{"compound": "B6C3SeS2", "system": "ultrathin sheet", "method": "GGA-PBEsol", "lattice constant a [Å]": 4.979, "height between the outermost atoms [Å]": 2.870}
{"compound": "Cs2LiIrC6N6", "space_group": "Fm-3m", "system": "Rb substituting for Cs, 1 in 4", "method": "GGA-PBEsol", "lattice constant a [Å]": 10.68, "mean distance from the doped site to its 24 nearest neighbours [Å]": 3.817, "change in volume per atom [%]": -0.187}
{"compound": "CsScBr3", "space_group": "Pm-3m, cubic", "method": "GGA-PBEsol", "lattice constant a [Å]": 5.355, "density [g/cm³]": 4.516, "mean distance to the nearest neighbour [Å]": 2.899, "mean distance from Br to its 2 nearest neighbours [Å]": 2.677}
{"compound": "ordered In0.5Al0.5N", "space_group": "P3m1, trigonal", "method": "GGA-PBE", "lattice constant a [Å]": 3.344, "lattice constant c [Å]": 21.92}
{"compound": "ordered InSe0.75S0.25", "space_group": "C2/m, monoclinic", "method": "r2SCAN+D3(BJ)", "lattice constant a [Å]": 34.34, "lattice constant b [Å]": 3.984, "lattice constant c [Å]": 6.897, "density [g/cm³]": 5.228, "mean distance to the nearest neighbour [Å]": 2.600, "β of the conventional cell [°]": 101.3}
{"compound": "PtPdGe2", "space_group": "Pmn21", "method": "GGA-PBEsol", "lattice constant a [Å]": 3.644, "lattice constant b [Å]": 5.723, "lattice constant c [Å]": 6.139, "density [g/cm³]": 11.59, "mean distance to the nearest neighbour [Å]": 2.485, "shortest distance between two atoms [Å]": 2.480}
{"compound": "ScTaInC", "space_group": "P-6m2, hexagonal", "system": "lead on the indium site (next to 6 In and 6 Sc), 25% Pb doping", "method": "GGA-PBE", "lattice constant a [Å]": 3.248, "lattice constant c [Å]": 14.77, "mean distance from the doped site to its 12 nearest neighbours [Å]": 3.219, "change in volume per atom [%]": 0.473}
{"compound": "ordered InP0.5As0.5", "space_group": "R3m, rhombohedral", "system": "zinc on the indium site (next to 1 As and 3 P), sublattice concentration 1/14", "method": "GGA-PBE", "lattice constant a [Å]": 4.257, "lattice constant c [Å]": 20.98, "mean distance from the doped site to its 4 nearest neighbours [Å]": 2.459, "change in volume per atom [%]": -2.388}
{"compound": "ordered CdS0.25Se0.75", "space_group": "P3m1, trigonal", "system": "bismuth on the selenium site (site 2 of 3), sublattice concentration 1/12", "method": "r²SCAN", "lattice constant a [Å]": 4.300, "lattice constant c [Å]": 14.23, "mean distance from the doped site to its 4 nearest neighbours [Å]": 2.826, "change in volume per atom [%]": 1.603}
{"compound": "ordered CsCl0.5Br0.5", "space_group": "P4/mmm, tetragonal", "method": "GGA-PBE", "lattice constant a [Å]": 5.118, "lattice constant c [Å]": 7.238, "density [g/cm³]": 3.339, "mean distance to the nearest neighbour [Å]": 3.619, "mean distance from Cs to its 6 nearest neighbours [Å]": 3.619}
{"compound": "fcc aluminum", "measured": "a = 4.05 Å, density 2.7 g/cm³ (cast)", "method": "GGA-PBEsol", "lattice constant a [Å]": 4.020, "density [g/cm³]": 2.759, "mean distance to the nearest neighbour [Å]": 2.842, "mean distance from Al to its 12 nearest neighbours [Å]": 2.842}
{"compound": "MgAuGa", "space_group": "P31m", "method": "GGA-PBEsol", "lattice constant a [Å]": 7.374, "lattice constant c [Å]": 3.359}
{"compound": "Ru4Ir", "space_group": "P-3m1", "method": "GGA-PBE", "lattice constant a [Å]": 2.728, "lattice constant c [Å]": 21.59}
{"compound": "VNbC2", "space_group": "P-6m2, hexagonal", "system": "nitrogen on the carbon site, sublattice concentration 1/18", "method": "GGA-PBEsol", "lattice constant a [Å]": 2.928, "lattice constant c [Å]": 5.482, "mean distance from the doped site to its 6 nearest neighbours [Å]": 2.169, "change in volume per atom [%]": -0.426}
{"compound": "α-titanium aluminum carbide 312", "system": "boron on the carbon site, 25% B doping", "method": "GGA-PBE", "lattice constant a [Å]": 3.096, "lattice constant c [Å]": 18.88, "mean distance from the doped site to its 6 nearest neighbours [Å]": 2.209, "change in volume per atom [%]": 2.223}
{"compound": "FePtPdNi", "space_group": "Pmmm", "system": "Ge substituting for Ni, 25% Ge", "method": "GGA-PBE", "lattice constant a [Å]": 3.622, "lattice constant b [Å]": 3.905, "lattice constant c [Å]": 3.933, "mean distance from the doped site to its 12 nearest neighbours [Å]": 2.734, "change in volume per atom [%]": 1.835}
{"compound": "ordered Ti3Ga0.5Al0.5C", "space_group": "P4/mmm, tetragonal", "system": "magnesium on the titanium site (site 3 of 3), 8.33% Mg doping", "method": "GGA-PBEsol", "lattice constant a [Å]": 4.138, "lattice constant c [Å]": 8.297, "mean distance from the doped site to its 2 nearest neighbours [Å]": 2.069, "change in volume per atom [%]": 0.704}
{"compound": "Zr2Ge2PCl", "space_group": "P4mm, tetragonal", "system": "nitrogen on the phosphorus site, sublattice concentration 1/4", "method": "GGA-PBE", "lattice constant a [Å]": 3.633, "lattice constant c [Å]": 8.217, "mean distance from the doped site to its 5 nearest neighbours [Å]": 2.577, "change in volume per atom [%]": -1.893}
{"compound": "magnesium silicon arsenide", "system": "thin (11-20)-oriented layer, film thickness ~10 Å, plane indexed on the ordered lattice", "method": "GGA-PBEsol", "lattice constant a [Å]": 6.835, "lattice constant b [Å]": 6.963, "mean distance to the nearest neighbour [Å]": 2.364, "height between the outermost atoms [Å]": 9.137}
{"compound": "ZnIn2Se4", "space_group": "I-4", "system": "Cd substituting for In (site 1 of 2), 1 in 10", "method": "GGA-PBEsol", "lattice constant a [Å]": 5.675, "lattice constant c [Å]": 11.45, "mean distance from the doped site to its 4 nearest neighbours [Å]": 2.631, "change in volume per atom [%]": -0.615}
{"compound": "CoTi", "space_group": "Pm-3m, cubic", "measured": "a = 2.994 Å (bcc, 298 K)", "method": "GGA-PBEsol", "lattice constant a [Å]": 2.935, "density [g/cm³]": 7.018, "mean distance to the nearest neighbour [Å]": 2.541, "mean distance from Co to its 8 nearest neighbours [Å]": 2.541}
{"compound": "Be2YNbSi2", "space_group": "P-3m1", "method": "GGA-PBE", "lattice constant a [Å]": 3.739, "lattice constant c [Å]": 7.423, "density [g/cm³]": 4.731, "mean distance to the nearest neighbour [Å]": 2.378, "shortest distance between two atoms [Å]": 2.162}
{"compound": "ordered Hf0.5Ti0.5C", "space_group": "P4/mmm, tetragonal", "method": "GGA-PBEsol", "lattice constant a [Å]": 3.170, "lattice constant c [Å]": 4.468, "density [g/cm³]": 9.259, "mean distance to the nearest neighbour [Å]": 2.234, "shortest distance between two atoms [Å]": 2.234}
{"compound": "ordered Sn0.25Si0.25Ge0.5", "space_group": "Pm, monoclinic", "system": "carbon on the germanium site (site 2 of 6), sublattice concentration 1/12", "method": "GGA-PBE", "lattice constant a [Å]": 7.126, "lattice constant b [Å]": 4.103, "lattice constant c [Å]": 10.04, "mean distance from the doped site to its 4 nearest neighbours [Å]": 2.214, "change in volume per atom [%]": -4.960}